Compound, Space group, Method, Result
C₅H₄BrNO, Pna2₁, r2SCAN+rVV10, elastic stiffness constant C11 66.9 GPa; elastic stiffness constant C12 1.5 GPa; elastic stiffness constant C13 7.6 GPa; elastic stiffness constant C22 26.6 GPa; elastic stiffness constant C23 9.1 GPa; elastic stiffness constant C33 13.8 GPa
Sr3Ag4Zn2, C2/m, r2SCAN, elastic stiffness constant C46 0.5 GPa